Task: estimate the r2SCAN result for Mg₄Co₃RhSi₂ (space group #38).
Answer: volume 14.5 Å³ per atom